Task: estimate the PBEsol ΔSCF on r²SCAN+rVV10 geometries result for a surface Ru atom (bonded to 9 Ru, and to O of the adsorbate; 1.2 Å below the adsorbate-free surface's top heavy atom; one of 2 alike) beside reacted MoO2Cl2 (split into ClMoO2 (on O and Ru) and Cl (on Ru)) on 0.25 ML O(hcp)/Ru(0001)-(2×2) (surface concentration Γ = 0.99 nm⁻²) (remark: its lab check passed, but had no case like this; other products may be lower).
Answer: core-level Ru 3d5/2 binding energy (from the Fermi level, calibrated to one measured line) 279.94 eV and core-level Ru 3d5/2 binding-energy shift (relative to the substrate's own line) -0.05 eV